formula, symmetry, theory, result
Np2ScCs3Se6, C2/m, r2SCAN+rVV10, net magnetic moment 0.67 μB/atom
FeF3, Pm-3m, r2SCAN+U shifted to the HSE06 gap, onset of direct absorption at 10 per μm 5.65 eV; direct absorption at 589 nm 0.00 per μm; efficiency of an ideal solar cell 0.5 μm thick by direct absorption 0.0 %
L12 AuPd3, Pm-3m, r2SCAN, "electrons per atom (filled shells, Pd 4d) 9.3; band centre from the Fermi level (filled shells, Pd 4d) -2.25 eV; electrons per atom (filled shells, Au 5d) 9.7; band centre from the Fermi level (filled shells, Au 5d) -3.91 eV"
Th2PbRb2Te6, C2/m, r2SCAN+rVV10 shifted to the HSE06 gap, refractive index at 589 nm (perpendicular to the ab plane) 2.59; refractive index at 589 nm (along b) 3.04; refractive index at 589 nm (along a) 3.04
Bi3TlF10, Fm-3m, r2SCAN with spin–orbit coupling, valence spin splitting 0.00 meV; valence spin splitting coefficient α 0.00 eV Å; conduction spin splitting 0.00 meV; conduction spin splitting coefficient α 0.00 eV Å
Cr5ZnSe8, F-43m, r2SCAN, field gradient Vzz (Zn) 0.00 ×10²¹ V/m²
Sn6Fe6Tm, P6/mmm, r2SCAN, mean Bader basin volume (Tm) 15.7 Å³; mean Bader basin volume (Fe) 13.6 Å³; mean Bader basin volume (Sn) 21.5 Å³
TiHf4Sc3N8, R-3m, r2SCAN, absorption of a small sphere in water (400 to 700 nm) 49 μm²/μm³; absorption of a small sphere in water (700 to 1350 nm) 2.5 μm²/μm³
LiGdP2S6, P-1, r2SCAN, mean Bader charge (Li) 0.91 e; mean Bader charge (Gd) 1.97 e; mean Bader charge (P) 1.37 e; mean Bader charge (S) -0.94 e
KPH2S4, I222, r2SCAN, mean electron effective mass 0.90 m_e
C28H20N2, P-1, r2SCAN+rVV10 shifted to the HSE06 gap, computed onset above band gap 0.06 eV; onset of direct absorption at 10 per μm 2.33 eV; direct absorption at 589 nm 0.00 per μm; efficiency of an ideal solar cell 0.5 μm thick by direct absorption 10.4 %
TmCsS2, P63/mmc, r2SCAN+rVV10, formation energy -2.18 eV/atom